Calculated properties

Mo (Im-3m), (100) cleavage through a layer of substitutional Ru on Mo sites, Ru areal density 2.52 nm⁻², i.e. 1 per 4 in-plane primitive cells, uncharged cell, interlayer spacing 1.58 Å at the cut by r2SCAN+rVV10 on r2SCAN geometries (remark: not checked against measurements; r2SCAN probably overstates the clean faces' magnetism) => rigid ΔW_sep per Ru atom (doped minus pure crystal) -1.16 eV, maximum traction under rigid separation (estimated at the r2SCAN peak-traction opening) 42.1 GPa, peak traction change Δσ_max/σ_max,0 relative to the pure crystal (estimated at the r²SCAN peak opening) -5.6 %
Rh (Fm-3m), (111) cleavage through a layer of substitutional Ru on Rh sites, Ru areal density 4.0 nm⁻², i.e. 1 per 4 in-plane primitive cells, uncharged cell, interlayer spacing 2.19 Å at the cut by RPBE on rescaled r2SCAN geometries (remark: not checked against measurements; may be of another magnetic state) => rigid ΔW_sep per Ru atom (doped minus pure crystal) 0.32 eV, maximum traction under rigid separation (estimated at the r2SCAN peak-traction opening) 31.2 GPa, peak traction change Δσ_max/σ_max,0 relative to the pure crystal (estimated at the r²SCAN peak opening) 4.8 %